Computed values

Crystal & System & Functional & Remark & q_Bader(ads) [e] & ΔWF on adsorption [eV] & Highest-frequency harmonic mode of the adsorbate [cm⁻¹] \\
\hline
MoOCl4 on the (110) surface of molybdenum precovered with 5.3 chlorine atoms per nm² & surface cell area 1.12 nm² & rev-vdW-DF2 & the layer rearranges into a higher form than its reference, and a lower one may exist; it may split as it lands & -1.96 & 0.80 & 475 \\